{"formula": "BiFe2CmO6", "sg": "Pmc2_1", "xc": "r2SCAN+U", "formation energy per atom [eV per atom]": -2.12}
{"formula": "RbPdH2", "sg": "Cmcm", "xc": "r2SCAN meta-GGA", "formation energy per atom [eV per atom]": -0.31}
{"formula": "LuPt", "sg": "Pnma", "xc": "r2SCAN meta-GGA", "formation energy per atom [eV per atom]": -1.38, "expt.": "formation enthalpy = -236.8 kJ/mol (298 K, high temperature calorimetry)"}
{"formula": "La3GeBi", "sg": "Cmcm", "xc": "r2SCAN+rVV10", "formation energy per atom [eV per atom]": -0.95}
{"formula": "Mn4FeRh5", "sg": "P4/mmm", "xc": "r2SCAN meta-GGA", "formation energy per atom [eV per atom]": -0.40}
{"formula": "Ra2InO3Cl", "sg": "P4/nmm", "xc": "r2SCAN meta-GGA", "formation energy per atom [eV per atom]": -2.48}
{"formula": "Li2NpO3", "sg": "Cmmm", "xc": "r2SCAN+U", "formation energy per atom [eV per atom]": -2.82}
{"formula": "Na2Li2SrBi2", "sg": "R-3m", "xc": "r2SCAN+rVV10", "formation energy per atom [eV per atom]": -0.74}
{"formula": "Mg2ScS3", "sg": "P-3m1", "xc": "r2SCAN meta-GGA", "formation energy per atom [eV per atom]": -1.76}
{"formula": "Ti4AuZn3", "sg": "Pmma", "xc": "r2SCAN meta-GGA", "formation energy per atom [eV per atom]": -0.30}
{"formula": "MgIr3In2", "sg": "P4/mmm", "xc": "r2SCAN meta-GGA", "formation energy per atom [eV per atom]": -0.26}
{"formula": "LaNpBr6", "sg": "P-6", "xc": "r2SCAN+rVV10", "formation energy per atom [eV per atom]": -2.10}
{"formula": "HfNiIr", "sg": "Cmcm", "xc": "r2SCAN meta-GGA", "formation energy per atom [eV per atom]": -0.70}
{"formula": "ScZr3Fe", "sg": "Pnma", "xc": "r2SCAN meta-GGA", "formation energy per atom [eV per atom]": 0.06}
{"formula": "AgAlCl4", "sg": "I-4", "xc": "r2SCAN+rVV10", "formation energy per atom [eV per atom]": -1.45}
{"formula": "ZnGeN2", "sg": "P21/c", "xc": "r2SCAN meta-GGA", "formation energy per atom [eV per atom]": -0.26}
{"formula": "CoPt6Al", "sg": "P4/mmm", "xc": "r2SCAN meta-GGA", "formation energy per atom [eV per atom]": -0.41}
{"formula": "Co5Ni4Pt4", "sg": "I4/m", "xc": "r2SCAN meta-GGA", "formation energy per atom [eV per atom]": -0.08}
{"formula": "CaMg5", "sg": "F-43m", "xc": "r2SCAN meta-GGA", "formation energy per atom [eV per atom]": -0.02}
{"formula": "La8AsSe3S4", "sg": "R-3m", "xc": "r2SCAN+rVV10", "formation energy per atom [eV per atom]": -2.33}
{"formula": "NbPd6Al", "sg": "P4/mmm", "xc": "r2SCAN meta-GGA", "formation energy per atom [eV per atom]": -0.56}
{"formula": "NiSb2F8", "sg": "C2/c", "xc": "r2SCAN+U", "formation energy per atom [eV per atom]": -2.38}
{"formula": "Ca2Ga", "sg": "P-62m", "xc": "r2SCAN meta-GGA", "formation energy per atom [eV per atom]": -0.36}
{"formula": "AgPbBiSe3", "sg": "P2_1/m", "xc": "r2SCAN+rVV10", "formation energy per atom [eV per atom]": -0.40}
{"formula": "La5Mg4Cu", "sg": "P4/mmm", "xc": "r2SCAN meta-GGA", "formation energy per atom [eV per atom]": -0.11}
{"formula": "LaGaGe", "sg": "I41md", "xc": "r2SCAN meta-GGA", "formation energy per atom [eV per atom]": -0.85}
{"formula": "YZr3", "sg": "P6_3/mmc", "xc": "r2SCAN meta-GGA", "formation energy per atom [eV per atom]": 0.08}
{"formula": "K3CuMg2Cl9", "sg": "C2/m", "xc": "r2SCAN meta-GGA", "formation energy per atom [eV per atom]": -1.89}
{"formula": "Zr2MnAg", "sg": "P4/mmm", "xc": "r2SCAN meta-GGA", "formation energy per atom [eV per atom]": -0.06}
{"formula": "K2PrBiS4", "sg": "P2/m", "xc": "r2SCAN+rVV10", "formation energy per atom [eV per atom]": -1.54}
{"formula": "AgVO2F2", "sg": "P21/m", "xc": "r2SCAN meta-GGA", "formation energy per atom [eV per atom]": -2.20}
{"formula": "CeTeCl", "sg": "Pnma", "xc": "r2SCAN+rVV10", "formation energy per atom [eV per atom]": -2.23}